| Formula | System | Theory | Remark | Result |
|---|---|---|---|---|
| amorphous oxide of Ga and Zn in the atomic ratio 1:5 | O atom (bonded to 4 Zn at 1.95 to 2.01 Å), quenched structure 6, no defects | LAK on r2SCAN geometries | such values missed their lab check; a learned potential made the glass | quadrupole coupling C_Q of ¹⁷O 2.06 MHz |
| aluminum nitride | Be–C complex (Be(Al)–C(N)), charge -1, spin 1/2, about C3v symmetry, nucleus: N with 1 Be at 1.77 Å and 3 Al at 1.88 to 1.89 Å, 3.09 Å from the atom with the most spin, mean of 3 alike | r2SCAN on HSE06 geometries | in a test radical the isotropic part was over 25% off the all-electron value | isotropic ¹⁴N hyperfine coupling a 7.18 MHz; axial ¹⁴N hyperfine coupling b (A∥ = a + 2b) 1.87 MHz |
| interstitial Fe in amorphous Al2O3 | charge q = +2, EF − E_VBM = Eg/2, mean of the per-cell minimum-energy sites | DFT-r2SCAN | not checked against measurements; a learned potential made the glass; the glass settled further in some cells | solution energy (against bulk Fe) 1.13 eV; solution energy (against a free Fe atom) -3.49 eV |
| the gas-phase protolysis GeH2Cl2 + H2 → GeH3Cl + HCl | - | r2SCAN-D4//ωB97X-D3(BJ) | the same calculation in ωB97M-V missed its lab check on activation energies | activation enthalpy at 298 K (from separated reactants, singlet path) 189.3 kJ/mol |